## YOI (P4/nmm)
r2SCAN+D4 results
average electron effective mass: 1.82 mₑ

## TiNBr (R-3m)
r2SCAN+D4 results
average electron effective mass: 1.26 mₑ